Simulation summary

MgO, substitutional gold impurity at the magnesium site (Au_Mg), charge 0, spin 1/2, about D4h symmetry, nucleus: Mg with 6 O at 2.04 to 2.11 Å, 4.24 Å from the atom with the most spin, mean of 4 alike | DD-PBE0 on HSE06 geometries (remark: the isotropic part lacks core polarization) | ²⁵Mg isotropic hyperfine coupling constant -2.91 MHz | axial component b of the ²⁵Mg hyperfine tensor (A∥ = A_iso + 2b) -0.42 MHz